Calculated properties

[BEEF-vdW] monoclinic Rh4Nb4AsP3 (Pm): theoretical band gap Eg = 0.0 eV
[DFT-PBEsol] orthorhombic VTiO4 (Imm2), (010) slab, slab thickness = 7.5 Å: theoretical band gap Eg = 0.0 eV